With r2SCAN-L, we obtain for PuNi3 in Pm-3m (remark: doubtful) a density of states within about 0.2 eV of the Fermi level of 1.648 states/eV per atom, a spin polarisation near the Fermi level of 92.92 % and a largest spin moment on one atom of 4.353 μB.

Calculations on Ag2Cu7 in P-31m (on the lattice of Ni2Cu7) with HSE06 hybrid DFT yield a density of states within about 0.2 eV of the Fermi level of 0.205 states/eV per atom.

With MS-B86bl, we obtain for Au2InBi2 in P6_3/mmc (at 2 GPa) a density of states within about 0.2 eV of the Fermi level of 0.328 states/eV per atom.

With LAK, we obtain for HfPd4Sn3 in R-3m a density of states within about 0.2 eV of the Fermi level of 0.423 states/eV per atom.

With DFT (PBEsol), we obtain for SrNi3O4 in Cmmm a density of states within about 0.2 eV of the Fermi level of 0.676 states/eV per atom, a spin polarisation near the Fermi level of -57.44 %, a shear modulus (Hill average) of 31.75 GPa, a Young's modulus (Hill average) of 85.31 GPa, a largest spin moment on one atom of 0.710 μB and a Poisson's ratio (Hill average) of 0.344.

With r2SCAN meta-GGA, we obtain for cubic Laves phase TiCo2 a density of states within about 0.2 eV of the Fermi level of 1.335 states/eV per atom, a shear modulus (Hill average) of 114.7 GPa, a Young's modulus (Hill average) of 294.6 GPa, an elastic constant C11 of 353.5 GPa, an elastic constant C12 of 164.8 GPa and an elastic constant C44 of 130.7 GPa.

Calculations on MgIr2Pb2 in Pmmn with HSE06 hybrid DFT yield a density of states within about 0.2 eV of the Fermi level of 0.344 states/eV per atom.

With r2SCAN+SOC, we obtain for Hf4NbC5 in I4/m a density of states within about 0.2 eV of the Fermi level of 0.184 states/eV per atom.

With r2SCAN+SOC, we obtain for Ag4Ge in P4/nbm (remark: doubtful) a density of states within about 0.2 eV of the Fermi level of 0.327 states/eV per atom.

With HSE06 hybrid DFT, we obtain for Sc2OsAg in P4/mmm a density of states within about 0.2 eV of the Fermi level of 0.354 states/eV per atom and a mean Fermi velocity of 7.239 10⁵ m/s.

Calculations on Hf3Zr2N4 in C2/m with MS2 yield a density of states within about 0.2 eV of the Fermi level of 0.356 states/eV per atom.

With HSE06 hybrid DFT, we obtain for LaV2 in P6/mmm (remark: not the ground state; doubtful: it relaxed to a cell whose proportions differ from the given one's by over 8%) a density of states within about 0.2 eV of the Fermi level of 1.189 states/eV per atom and a mean Fermi velocity of 3.459 10⁵ m/s.

With r2SCAN meta-GGA, we obtain for La4CuAg5 in Amm2 a density of states within about 0.2 eV of the Fermi level of 0.828 states/eV per atom, a shear modulus (Hill average) of 13.11 GPa, a Young's modulus (Hill average) of 36.28 GPa, a Poisson's ratio (Hill average) of 0.384, a longitudinal speed of sound in a polycrystal of 3.054 km/s and a transverse speed of sound in a polycrystal of 1.324 km/s.

With TPSS, we obtain for W2Mo2CrN5 in P3m1 (+1.5% uniaxial strain along [0001], other dimensions held) a density of states within about 0.2 eV of the Fermi level of 0.694 states/eV per atom.

Calculations on NiCuSn in I4mm (at 8 GPa) with r2SCAN meta-GGA yield a density of states within about 0.2 eV of the Fermi level of 0.361 states/eV per atom and a mean Fermi velocity of 7.541 10⁵ m/s.

Calculations on Cu4Ga in I-42m with DFT (PBEsol) yield a density of states within about 0.2 eV of the Fermi level of 0.379 states/eV per atom.

Calculations on NbMoNi3Al3 in Pmm2 with vdW-DF-C09 yield a density of states within about 0.2 eV of the Fermi level of 0.860 states/eV per atom.

Calculations on Zr6PtSn in Pm-3 with WC yield a density of states within about 0.2 eV of the Fermi level of 0.931 states/eV per atom.

With DFT-LDA, we obtain for Sc3Ir2Mg3 in P-62m a density of states within about 0.2 eV of the Fermi level of 0.684 states/eV per atom.

Calculations on Sc6PtTe2 in P-62m with r2SCAN+SOC yield a density of states within about 0.2 eV of the Fermi level of 1.088 states/eV per atom.

Calculations on Cu7Cd in Fm-3m (at 5 GPa) with optB88-vdW yield a density of states within about 0.2 eV of the Fermi level of 0.308 states/eV per atom.

With AM05, we obtain for MnNiN2 in I-42d a density of states within about 0.2 eV of the Fermi level of 0.725 states/eV per atom.

Calculations on LuN2 in Fm-3m (on the lattice of NpN2) with HSE06 hybrid DFT yield a density of states within about 0.2 eV of the Fermi level of 0.878 states/eV per atom, a mean Fermi velocity of 4.897 10⁵ m/s, an elastic constant C12 of 426.4 GPa and an elastic constant C44 of 45.24 GPa.

With HSE06 hybrid DFT, we obtain for ScCr2Ge2 in I4/mmm (-0.5% biaxial strain in the (001) plane) a density of states within about 0.2 eV of the Fermi level of 0.253 states/eV per atom, a largest spin moment on one atom of 3.574 μB, an energy relative to the unstrained cell of 0.462 meV/atom and a mean in-plane stress, positive in tension of -0.872 GPa.